Computed values

Task: estimate the DD-r²SCAN result for an interstitial Ta atom (Ta(i)) in sapphire (Al2O3) (net spin 2 μB at charge +1 and 1 μB at charge 0).
Answer: mass-weighted displacement ΔQ between the charge states (+1/0) 4.82 amu^½ Å and largest displacement of an atom between the charge states (+1/0) 0.56 Å

Task: estimate the DFT-HSE06 result for Bi on Si's site next to interstitial Si in diamond cubic Si in Fd-3m (net spin 0 μB at charge +1 and 1 μB at charge 0, in a metastable form at charge +1) (remark: it has rearranged away from the named sites).
Answer: mass-weighted displacement ΔQ between the charge states (+1/0) 1.46 amu^½ Å and largest displacement of an atom between the charge states (+1/0) 0.08 Å